| compound | symmetry | method | bulk modulus [GPa] |
|---|---|---|---|
| Co3Al2Si2 | Cmmm | r²SCAN | 192 |
| ordered Ba0.5Sr0.5InGe | P6_3/mmc | r²SCAN | 41 |
| Eu3Pt7B2 | R-3m | r²SCAN | 153 |
| TbRuB2 | Pnma | GGA-PBE | 183 |
| Li2GeWO6 | R3 | r²SCAN | 98 |
| Ag2Pd3Se4 | P2_1/c | r2SCAN+rVV10 | 81 |
| NbSiAs | P4/nmm | r²SCAN | 160 |
| Li2Ir3B2 | Pbam | GGA-PBE | 191 |